DFT results

Cu₂PbSnS₅ (space group P3m1); DFT-LDA; formation energy: -0.30 eV per atom
Ta₃Nb₃Si₂ (space group R32); DFT-LDA (remark: doubtful: it includes the strain energy of another functional's geometry); formation energy: -0.35 eV per atom
Fe₃ZnC (space group Pm3̄m); WC; formation energy: -0.02 eV per atom
TaNb₂Co₃ (space group P4/mmm), spins ferromagnetic; r²SCAN (remark: doubtful: it includes the strain energy of another functional's geometry); formation energy: -0.14 eV per atom
In3Al2NP4 (space group R3m); PET-OMAD-S (machine-learned potential); formation energy: -0.28 eV per atom
Sn₃Pb₃SeS₂Te₃ (space group Cm); rVV10; formation energy: -0.46 eV per atom
GeGa₂Se₂Te₂ (space group I4̄m2); DFT-LDA; formation energy: -0.13 eV per atom
Al₄Se₃S (space group P3m1); DFT-LDA; formation energy: -0.78 eV per atom
Ca₂TiSnO₆ (space group P4/mmm); RPBE (remark: doubtful: it includes the strain energy of another functional's geometry); formation energy: -2.37 eV per atom
ZnSnN₂ (space group F4̄3m); GGA-PBEsol; formation energy: -0.13 eV per atom
W₂MoO₉ (space group Cmmm); WC; formation energy: -2.19 eV per atom
Ag2Cu2In3Sn (space group Pmm2); GGA-PBE; formation energy: 0.02 eV per atom